Simulation summary

HSE12 run on intermetallic VRh3 (Pm-3m) finished: calculated bandgap = 0.00 eV
GW (G0W0@HSE06) run on BaMg2Sb2O8 (R-3), at the lattice parameters of BaMg2As2O8 finished: calculated bandgap = 5.20 eV
HSE06 run on In3Ga3N5As (P3m1) finished: calculated bandgap = 0.00 eV
GGA-PBEsol run on alpha-gallium(III) oxide (R-3c), +2% biaxial strain parallel to (10-10) finished: calculated bandgap = 2.37 eV [experiment: unstrained Ga2O3 (α, corundum, R-3c): band gap 5.1 eV]
GGA-PBEsol run on intermetallic Mg2NiZn (Fm-3m) finished: calculated bandgap = 0.00 eV
DD-PBE0 run on KTlS5 (Cm), on the lattice of RbTlS5 finished: calculated bandgap = 2.87 eV
optB88-vdW run on W2CSi (Pmn21) finished: calculated bandgap = 0.00 eV
HSE06 run on PdTl2F6 (Fm-3m) finished: calculated bandgap = 3.70 eV
HSE06 run on AgPdAu6 (I4/mmm) finished: calculated bandgap = 0.00 eV
HSE06 run on CuAu-ordered copper aluminum sulfide, under 3 GPa finished: calculated bandgap = 2.96 eV [experiment: CuAlS2 (chalcopyrite) at ambient pressure: band gap 3.5 eV (approximate)]
mBEEF run on LaScP2 (lanthanum scandium phosphide) (P4/mmm), at the lattice parameters of LaYP2 (remark: doubtful: so small a gap may close between the k-points) finished: calculated bandgap = 0.05 eV
DD-r²SCANH run on InGaZnO4 (IGZO) (R3m) finished: calculated bandgap = 3.72 eV [experiment: InGaZnO4 (R-3m): band gap 3.5 eV (single crystal)]
HSE06 run on HfSi2GeO8 (Cmmm) finished: calculated bandgap = 5.11 eV
HSE06 run on Cs2CaMg2S4 (cesium calcium magnesium sulfide) (C2/m) finished: calculated bandgap = 3.92 eV
HSE06 run on ZrNb2WP4 (zirconium niobium tungsten phosphide) (Pmm2) finished: calculated bandgap = 0.00 eV
HSE06 run on HfZr2Ag (Cmmm) finished: calculated bandgap = 0.00 eV
AM05 run on intermetallic Mg2Zn3Al (R-3m), +0.8% biaxial strain parallel to (0001) finished: calculated bandgap = 0.00 eV
HSE06 run on CsRb2TlCl4 (P2/m) finished: calculated bandgap = 5.19 eV
GGA-PBEsol run on CuGe2Sb3 (Cm) finished: calculated bandgap = 0.00 eV
GW (G0W0@r²SCAN) run on InAl3P2Sb2 (Cm), (001)-plane biaxial strain: +2%, cell clamped out of plane finished: calculated bandgap = 1.70 eV
LDA run on AgSr2LaSe4 (silver strontium lanthanum selenide) (P2/m) finished: calculated bandgap = 0.60 eV
r²SCAN run on Cd5S2SeTe2 (C2/m) finished: calculated bandgap = 0.00 eV
HSE06 run on Ga3In2As4Sb (Imm2) finished: calculated bandgap = 0.33 eV
HISS run on AlIn3N4 (P-43m), on the lattice of ScIn3N4 finished: calculated bandgap = 1.93 eV
DD-r²SCANH run on CrSbF6 (R-3), +3% shear strain between [1-100] and [0001] (remark: doubtful: the k-points may have missed a band edge, or a crossing of bands) finished: calculated bandgap = 5.90 eV
HSE06 run on CaMgSi2Al (I-4m2) finished: calculated bandgap = 0.00 eV
GFN1-xTB (tight binding) run on 1T-PtS2 (P-3m1), -3% biaxial strain in the (10-10) plane finished: calculated bandgap = 0.00 eV [experiment: unstrained PtS2 (P-3m1): band gap 0.95 eV]
r²SCAN+D3(BJ) run on Ga2BiSbSe4Te2 (Cm), at the lattice parameters of In2BiSbSe4Te2 (remark: doubtful: the gap is so narrow that the bands may be crossed or inverted) finished: calculated bandgap = 0.07 eV
r²SCAN run on LiPbAs (P4/nmm) finished: calculated bandgap = 0.35 eV
r²SCAN+D3(BJ) run on Mg2Cd2STe3 (Cm) finished: calculated bandgap = 1.74 eV
BEEF-vdW run on intermetallic TiTaNb2W4 (C2/m) finished: calculated bandgap = 0.00 eV
HSE06 run on ordered In1.5Al0.5O3 (P-6m2), +1.6% [11-20] uniaxial strain, lateral dimensions fixed finished: calculated bandgap = 2.66 eV